DFT results

amorphous SiO2 with 4.1×10¹⁴ OH/cm², reaction O-H* + MoCl5 → O-MoCl4* + HCl at a full inhibitor layer of trimethoxy(phenyl)silane (bound by SiPh(OMe)3 + H* → SiC8H11O2* + CH4O; 2.1 per nm²), 1.45 nm² surface unit cell; r2SCAN+rVV10 (remark: not checked against measurements; an unconfirmed saddle; one patch of a glass that a learned potential made; the slab has a lower form); transition-state energy relative to the separated reactants 0.10 eV; activation barrier from the adsorbed state 0.78 eV; shift of the transition-state energy by the inhibitor, inhibited less uninhibited surface, each at its best site 0.52 eV